PBE0@PBE gives orthorhombic K$_2$TaNbO$_6$ (space group Amm2) a computed smallest direct gap of 4.817 eV.